[DFT-LDA] CuGaSeTe (I212121, #24), +3% biaxial strain in the (001) plane: elastic strain energy = 10.41 meV atom⁻¹, average in-plane stress (tensile positive) = 2.309 GPa
[DFT (PBE)] NaLuS2 (R-3m, #166), +1.5% uniaxial strain along [1-100]: elastic strain energy = 1.683 meV atom⁻¹, uniaxial normal stress (compression negative) = 1.510 GPa